cubic PbVO3 in Pm-3m by r²SCAN -> calculated density 8.74 g/cc, cohesive energy (E_coh) 5.29 eV per atom, density of states at the Fermi energy 0.296 per eV per atom
KTi2F9 in P4/mmm by r²SCAN -> calculated density 2.19 g/cc, cohesive energy (E_coh) 5.04 eV per atom
BaC6CdCu2N6 in P1, triclinic by r²SCAN -> calculated density 2.74 g/cc, cohesive energy (E_coh) 5.23 eV per atom
CdPbRb2 in Cmcm, orthorhombic by r²SCAN -> calculated density 4.73 g/cc, ΔE vs. competing phases -48 meV/atom, cohesive energy (E_coh) 1.61 eV per atom